Simulation summary

HSE06 gives Si_B in h-BN in P6₃/mmc, No. 194 (at the measured lattice, charge 0, spin 1/2, about C3v symmetry, nucleus: B with 3 N at 1.43 to 1.46 Å, 2.63 Å from the atom with the most spin, mean of 6 alike) (remark: in a test radical the isotropic part was over 25% off the all-electron value) a smallest-magnitude principal value of the ¹¹B hyperfine tensor of -0.35 MHz, a ¹¹B principal hyperfine component A_2 (intermediate in magnitude) of -1.39 MHz, a ¹¹B principal hyperfine component A_zz (largest in magnitude) of -3.02 MHz and a core polarisation term of the ¹¹B isotropic HFCC of -0.64 MHz.